Formula; Theory; Remark; Minimum energy thermochemically required for the reaction at 0 K [eV]
dissociative electron ionisation of an isolated MoO2H molecule giving neutral MoO2, H⁺ and 2 outgoing electrons; ωB97M-V//ωB97X-D3(BJ); not checked against measurements; 16.48